RhAl2In in #119 by hybrid DFT (HSE06) -> E_f -0.35 eV/atom
YFe2Ga2C in P4/mmm by DFT (r2SCAN) -> unit-cell edge length a 3.828 Å, unit-cell parameter c 5.500 Å, ρ 7.252 g/cc, average nearest-neighbor distance 2.225 Å
K2SeCl4 in #139, same cell size and shape as K2TeCl4 by DFT (r2SCAN) -> calculated energy gap 2.47 eV
ZnTe in F-43m, +4.5% shear strain between [001] and [110] by optB88-vdW -> E_strain 4.882 meV/atom, shear component of the stress tensor 1.184 GPa
TaZrMo4 in #216, same cell size and shape as HfZrMo4 by DFT (PBEsol) -> lowest optical-branch frequency at the BZ center (negative for an imaginary mode) 122.0 cm-1
YAu5 in F-43m by HSEsol -> volume per atom 18.9 Å³/atom
HfMo3 in #123 by DFT (r2SCAN) -> volume per atom 16.7 Å³/atom
Ni3AgAu2In6 in #148 by vdW-DF3-opt1 -> density of states N(E) averaged over approximately E_F ± 0.4 eV 0.464 states/eV per atom
YTaN2O in #46 by DFT (PBEsol) -> static relative permittivity 147.6
ScRuZn2 in #139, same cell size and shape as YRuZn2 by DFT (PBEsol) -> basal-plane ρ_e-ph at 300 K 16.99 μΩ-cm, phonon-limited resistivity along the c axis at 300 K 31.54 μΩ-cm, electron-phonon coupling strength λ 0.374, electronic mean free path at T = 300 K 6.629 nm
CsPdCl3 in #12 by rSCAN -> calculated energy gap 1.78 eV
TiRhCoNi in #47 by DFT (LDA) -> calculated energy gap 0.00 eV